First-principles data

ordered BCl0.5Br2.5 [No. 6], under 8 GPa pressure by AM05 → calculated energy band gap 2.89 eV